DFT results

Task: estimate the r²SCAN result for MnFe₂ (space group #71).
Answer: states at the Fermi level per eV per atom of its element (Mn 3d) 0.51 and states at the Fermi level per eV per atom of its element (Fe 3d) 0.58

Q: What does r²SCAN give for Sr₃Au₉Sn₂ (space group #71)?
A: The permittivity at 633 nm (ε1) is -13 and the permittivity at 633 nm (ε2) is 17.

Q: What does r²SCAN give for Sc₄TiCu₅ (space group #123)?
A: The absorption of a small sphere in water (400 to 700 nm) is 25 μm²/μm³ and the absorption of a small sphere in water (700 to 1350 nm) is 8.9 μm²/μm³.

Task: estimate the r²SCAN result for Y₂ScAl₂ (space group #127).
Answer: calculated band gap 0.00 eV